We ran r²SCAN+rVV10 on the (102) face of K1 S1 Tl1 in P21/m and found that its γ_surf is 0.4 J m⁻².
We ran HSE06 hybrid DFT on C1 I2 Y2 in P-3m1 and found that its computed direct band gap is 1.60 eV.